Simulation summary

Task: estimate the PBEsol result for a Cd substitutional on Ca in 6R-calcium disilicide (R-3m, no. 166) (1 out of 8).
Answer: density of states within about 0.4 eV of the Fermi energy 0.217 states/eV per atom

Q: What does PBE give for Pt3Pd3Si2Ge (P-6)?
A: The density of states within about 0.4 eV of the Fermi energy is 0.195 states/eV per atom.

Task: estimate the PBEsol result for B1 yttrium antimonide.
Answer: density of states within about 0.4 eV of the Fermi energy 0.161 states/eV per atom

Q: What does PBEsol give for Ge₄Si₃C (P3m1, no. 156)?
A: The density of states within about 0.4 eV of the Fermi energy is 0.120 states/eV per atom.

Q: What does PBE give for a neutral Cu vacancy in RuCuAl (Fmmm) (24-atom cell)?
A: The density of states within about 0.4 eV of the Fermi energy is 0.657 states/eV per atom.

Q: What does revTPSS give for NbMo₂ (P-3m1, no. 164) (biaxially strained by +2.4% in the (0001) plane ({111} in cubic notation))?
A: The density of states within about 0.4 eV of the Fermi energy is 0.575 states/eV per atom.

Q: What does PBE give for a sheet of Fe2STe (remark: doubtful)?
A: The density of states within about 0.4 eV of the Fermi energy is 0.731 states/eV per atom.

Task: estimate the PBEsol result for B2 CoFe (Pm-3m, no. 221) (remark: doubtful).
Answer: density of states within about 0.4 eV of the Fermi energy 0.672 states/eV per atom and spin polarization P close to the Fermi level -54.82 %

Task: estimate the rev-vdW-DF2 result for O substituting for C (site 1 of 8) in Hf2Ta3Nb3C8 (Cm) (6.25% O).
Answer: density of states within about 0.4 eV of the Fermi energy 0.288 states/eV per atom

Q: What does r²SCAN give for α-MgPd₃ (I4/mmm, no. 139) (remark: doubtful)?
A: The density of states within about 0.4 eV of the Fermi energy is 0.663 states/eV per atom.

Task: estimate the PBE result for a Ta substitutional on Zr in cubic zirconium carbide (1 out of 16).
Answer: density of states within about 0.4 eV of the Fermi energy 0.170 states/eV per atom

Task: estimate the rev-vdW-DF2 result for CSi₅ (P3m1, no. 156).
Answer: density of states within about 0.4 eV of the Fermi energy 0.076 states/eV per atom

Q: What does MS2 give for Ga5N2Sb2As (C2) (remark: doubtful)?
A: The density of states within about 0.4 eV of the Fermi energy is 0.015 states/eV per atom.

Q: What does PBEsol give for a neutral Al vacancy in Ni6TlAlN2 (P4/mmm) (40-atom cell)?
A: The density of states within about 0.4 eV of the Fermi energy is 0.607 states/eV per atom.

Task: estimate the PBEsol result for Fe₂Ni₄LiZnAl₄ (Pm, no. 6).
Answer: density of states within about 0.4 eV of the Fermi energy 0.647 states/eV per atom, spin polarization P close to the Fermi level -18.95 % and largest atomic spin magnetic moment 1.365 Bohr magnetons

Q: What does PBEsol give for HfZrN2 (R-3m)?
A: The density of states within about 0.4 eV of the Fermi energy is 0.318 states/eV per atom.

Q: What does PBE give for tau-Zr₂Co₂₁B₆?
A: The density of states within about 0.4 eV of the Fermi energy is 1.077 states/eV per atom, the spin polarization P close to the Fermi level is -46.25 % and the largest atomic spin magnetic moment is 1.619 Bohr magnetons.

Q: What does PBEsol give for Heusler FeCo₂Ge (remark: doubtful)?
A: The density of states within about 0.4 eV of the Fermi energy is 0.779 states/eV per atom and the spin polarization P close to the Fermi level is -47.19 %.

Q: What does PBE give for ZrGe2 (P21/m)?
A: The density of states within about 0.4 eV of the Fermi energy is 0.272 states/eV per atom.

Q: What does r²SCAN give for a sheet of ZrSnS2Te2?
A: The density of states within about 0.4 eV of the Fermi energy is 0.257 states/eV per atom.

Q: What does LDA give for Cl substituting for Se (next to 3 Sb) in SbVSe4 (P-6m2) (6.25% Cl)?
A: The density of states within about 0.4 eV of the Fermi energy is 0.584 states/eV per atom, the spin polarization P close to the Fermi level is -13.44 %, the total spin moment per cell is 3.372 Bohr magnetons and the largest atomic spin magnetic moment is 0.806 Bohr magnetons.

Q: What does LDA give for a vanadium substitutional on W in ditungsten boride (I4/mcm, no. 140) (1 out of 16)?
A: The density of states within about 0.4 eV of the Fermi energy is 0.549 states/eV per atom.

Task: estimate the AM05 result for an O substitutional on N (site 3 of 3) in HfZr₃N₄ (Pmmm, no. 47) (1 out of 16).
Answer: density of states within about 0.4 eV of the Fermi energy 0.312 states/eV per atom

Q: What does PBE give for V substituting for W in WMoB4 (P-6m2) (16.7% V)?
A: The density of states within about 0.4 eV of the Fermi energy is 0.288 states/eV per atom.